Computed values

## Cd2SeSO8 in Amm2, +0.8% biaxial strain in the (001) plane
GLLB-SC results
electron effective mass: 0.48 m_e